We ran r2SCAN meta-GGA on a neutral In vacancy (4-fold site) in Sr3In7Ga4 in P-1 (28-atom cell) and found that its maximum host-atom displacement is 0.258 Å.

We ran GGA-PBEsol on an Ir_i× center in Mg2IrSi2 in P4/mbm (supercell size: 40 atoms) and found that its maximum host-atom displacement is 1.963 Å.

We ran r2SCAN meta-GGA on a neutral Fe-on-Cr antisite in Cr2FeGaN in P4/mmm (30-atom cell) (remark: doubtful: the cell may not be fully relaxed) and found that its maximum host-atom displacement is 0.220 Å.

We ran r2SCAN meta-GGA on an O_i× center in Ba2SrReO6 in C2/m (supercell size: 30 atoms) and found that its maximum host-atom displacement is 0.843 Å.

We ran r2SCAN meta-GGA on a H_i× center in CaPt4Ge2 in P42/mnm (supercell size: 28 atoms) and found that its maximum host-atom displacement is 0.076 Å.

We ran r2SCAN meta-GGA on a neutral N interstitial in Pd3Ni in P4/mmm (32-atom cell) and found that its maximum host-atom displacement is 0.299 Å.

We ran r2SCAN meta-GGA on a neutral B interstitial in Mg3Y3AuAgCu in P3 (27-atom cell) and found that its maximum host-atom displacement is 0.273 Å.

We ran r2SCAN meta-GGA on a Ga_i× center in brownmillerite Sr2MnGaO5 (supercell size: 36 atoms) and found that its maximum host-atom displacement is 1.886 Å.

We ran r2SCAN meta-GGA on a K_i× center in KAuCl4 in P21/c (supercell size: 24 atoms) and found that its maximum host-atom displacement is 1.124 Å.

When a H_i× center in C15 YbFe2 in Fd-3m (supercell size: 24 atoms) is calculated with GGA-PBEsol, the maximum host-atom displacement is 0.101 Å.

When a Sc_i× center in Sc5Sb4Se in Immm (supercell size: 30 atoms) is calculated with r2SCAN meta-GGA, the maximum host-atom displacement is 0.678 Å.

When a C_i× center in ZrNiSi in Imm2 (supercell size: 24 atoms) is calculated with r2SCAN meta-GGA, the maximum host-atom displacement is 0.172 Å.

We ran r2SCAN meta-GGA on a Fe_i× center in marcasite FeS2 (supercell size: 24 atoms) and found that its maximum host-atom displacement is 0.261 Å.

We ran r2SCAN meta-GGA on a B_i× center in Mg4Pt5Cu in P4/mmm (supercell size: 40 atoms) and found that its maximum host-atom displacement is 0.349 Å.

When a C_i× center in Ta2Mo3CrC6 in P3m1 (supercell size: 48 atoms) is calculated with r2SCAN meta-GGA, the maximum host-atom displacement is 0.080 Å.

When a H_i× center in IrCo4 in I4/mmm (supercell size: 25 atoms) is calculated with GGA-PBEsol, the maximum host-atom displacement is 0.082 Å.

We ran r2SCAN meta-GGA on a Cd_i× center in Cd2BiAsO6 in Cmc21 (supercell size: 40 atoms) and found that its maximum host-atom displacement is 1.593 Å.

We ran r2SCAN meta-GGA on a H_i× center in CuIrGeS4 in Imma (supercell size: 28 atoms) and found that its maximum host-atom displacement is 0.207 Å.

When a N_i× center in CaF2 in Pnma (supercell size: 48 atoms) is calculated with HSE06 hybrid DFT, the maximum host-atom displacement is 0.861 Å.

When an O_i× center in IrO3 in R-3c (supercell size: 32 atoms) is calculated with r2SCAN meta-GGA, the maximum host-atom displacement is 0.195 Å.

We ran r2SCAN meta-GGA on a H_i× center in Pd4Ag2Cu3 in C2/m (supercell size: 36 atoms) and found that its maximum host-atom displacement is 0.096 Å.

We ran r2SCAN meta-GGA on a Sc_i× center in ScCr2AlO6 in R3 (supercell size: 40 atoms) and found that its maximum host-atom displacement is 0.335 Å.

We ran r2SCAN meta-GGA on a neutral O interstitial in MnCoNi6 in C2/m (32-atom cell) and found that its maximum host-atom displacement is 0.156 Å.

We ran r2SCAN meta-GGA on a H_i× center in Ti4TaC4 in I4/m (supercell size: 36 atoms) and found that its maximum host-atom displacement is 0.062 Å.

We ran r2SCAN meta-GGA on a neutral Mg interstitial in MgInBi in F-43m (24-atom cell) and found that its maximum host-atom displacement is 0.114 Å.

We ran r2SCAN meta-GGA on a Se_i× center in CaMg5Se6 in C2/m (supercell size: 36 atoms) and found that its maximum host-atom displacement is 1.898 Å.

When a neutral C interstitial in VW3N4 in Pmm2 (32-atom cell) is calculated with r2SCAN meta-GGA, the maximum host-atom displacement is 0.695 Å.

When a Bi_i× center in ScZrBi in I4/mmm (supercell size: 30 atoms) is calculated with r2SCAN meta-GGA, the maximum host-atom displacement is 0.650 Å.

When a Li_i× center in ordered In0.8Al0.2As in Cm (supercell size: 30 atoms) is calculated with r2SCAN meta-GGA, the maximum host-atom displacement is 0.091 Å.

We ran HSE06 hybrid DFT on a V_N× center (site 3 of 4) in ordered Sn1.5Si1.5N4 in C2 (supercell size: 28 atoms) and found that its maximum host-atom displacement is 0.366 Å.

When a neutral Ca interstitial in Ca6RhPt in Amm2 (24-atom cell) is calculated with r2SCAN meta-GGA, the maximum host-atom displacement is 0.845 Å.

When a neutral O interstitial in Sc5Al3N8 in P4mm (32-atom cell) is calculated with r2SCAN meta-GGA, the maximum host-atom displacement is 0.479 Å.